DFT results

At the PBEsol level, Au₂Ni₃Sn₂ (space group #166) shows a density of states within about 0.2 eV of the Fermi energy of 0.461 states/eV per atom, a VRH shear modulus G of 38.03 GPa, an E_VRH of 105.2 GPa, an elastic modulus C11 of 224.4 GPa, an elastic modulus C12 of 152.4 GPa and an elastic modulus C13 of 97.54 GPa.
According to HSE12s, a VIr₃(0001) slab (space group #194) (film 8.6 angstroms in thickness) has a density of states within about 0.2 eV of the Fermi energy of 0.511 states/eV per atom.
According to HSE06, a Mg₄Rh₂SnGe(11-20) slab (space group #187) (film 6.6 angstroms in thickness) has a density of states within about 0.2 eV of the Fermi energy of 0.410 states/eV per atom.
According to HSE06, the (110) surface of Zr2Ag3 (space group I4/mmm) (4.7 Å film) has a density of states within about 0.2 eV of the Fermi energy of 0.599 states/eV per atom.
At the PBEsol level, a Mg₄Pt₂Ag(0001) slab (space group #166) (film 14.2 angstroms in thickness) shows a density of states within about 0.2 eV of the Fermi energy of 0.366 states/eV per atom.
At the PBEsol level, a La₂AuGe(110) slab (space group #225) (film 5.3 angstroms in thickness) (remark: doubtful) shows a density of states within about 0.2 eV of the Fermi energy of 1.201 states/eV per atom.
According to HSE06, CaAg₂Sn (space group #59) has a density of states within about 0.2 eV of the Fermi energy of 0.154 states/eV per atom.
According to r2SCAN, a (110)-oriented slab of Sn (slab thickness of about 8 Å) has a density of states within about 0.2 eV of the Fermi energy of 0.488 states/eV per atom.
According to HSE06, La₂YNi (space group #99) has a density of states within about 0.2 eV of the Fermi energy of 0.926 states/eV per atom and an average v_F of 4.032 10⁵ m/s.
At the TM level, Ti₂TaMn (space group #123) shows a density of states within about 0.2 eV of the Fermi energy of 0.911 states/eV per atom and an average v_F of 3.312 10⁵ m/s.
At the HSE06 level, a La₆NiSn₂(111) slab (space group #225) (film 5.9 angstroms in thickness) shows a density of states within about 0.2 eV of the Fermi energy of 1.085 states/eV per atom.
According to r2SCAN, a HfVAu₄(110) slab (space group #123) (film 9.8 angstroms in thickness) has a density of states within about 0.2 eV of the Fermi energy of 0.535 states/eV per atom, a spin polarization near the Fermi level of -1.64 % and a highest spin moment of any atom of 2.333 Bohr magnetons.